First-principles data

Compound, Symmetry, Functional, Calculated energy band gap [eV], measured
BeCdGe2As4, I-4, r2SCAN+rVV10, 0.64, -
Mn3Fe2Ge3, P63/mcm, r2SCAN meta-GGA, 0.00, -
CaSiTeO6, P312, HSE06 hybrid DFT, 5.47, -
Sr2OTe, P4/nmm, HSE06 hybrid DFT, 2.80, -
cadmium orthoborate (Cd3(BO3)2), Pnnm, an optimally tuned hybrid with spin-orbit coupling, 4.38, -
Cs2AgAlF6, Fm-3m, HSE06 hybrid DFT, 5.70, -
LiOH·H2O, C2/m, rev-vdW-DF2, 4.77, -
MgZn3Se4, I-42m, HSEsol, 2.62, -
MgSi7P10, P1, HSE06 hybrid DFT, 1.77, -
tetragonal SrSnO3, I4/mcm, HSE06 hybrid DFT, 3.48, SrSnO3 (Pnma): band gap 4.0 eV (approximate value)
PtVO4, I41md, r2SCAN meta-GGA, 0.70, -
chalcopyrite zinc silicon arsenide, -, DD-r2SCANH with spin-orbit coupling, 1.77, "band gap 1.7 eV (chalcopyrite, 300 K, direct)"